r2SCAN+rVV10 gives La-doped polar orthorhombic HfO2 (Pca2₁) with La on 6.25% of cation sites and charge-compensating vacancies on 1.56% of O sites ((001) film at -2% biaxial strain, one quasi-random Hf30La2O63 cell, uniform polarization reversal with oxygen crossing the cation planes, through Pbcm) a mean anion travel with respect to the cation sublattice of 0.682 angstrom and a path-averaged effective charge of an anion of -1.99 e.